We ran B3LYP-D4/C-PCM on the first transition state for hydrolysis of the Si-Ge bond of the SiGe cluster model Si(GeH3)(OH)F-GeH3 in aqueous solution (3 further explicit waters, in pure water, associative path; at this point: Si-O forms and 2 H transfers) and found that its Si–Ge(leaving group) distance is 2.409 Å, its imag. freq. (abs. value) is 364 cm⁻¹, its silicon–oxygen separation along the forming bond is 1.791 Å and its ∠(incoming group···central atom–leaving group) is 91 deg.
We ran B3LYP-D4/C-PCM on TS3 for H2O-mediated Si-Ge bond rupture in Si(OH)2F-GeH3, a cluster representing SiGe, in aqueous solution (3 further explicit waters, in pure water, associative path; at this point: H transfer) and found that its Si–Ge(leaving group) distance is 4.314 Å and its imag. freq. (abs. value) is 450 cm⁻¹.